With r2SCAN+rVV10, we obtain for the lanthanum chromium nitride La2CrN3 in Immm a magnetic moment of 0.00 μ_B/atom. Calculations on the calcium lanthanum antimonide CaLa2Sb2 in I4/mmm with DFT (r2SCAN) yield a magnetic moment of 0.00 μ_B/atom.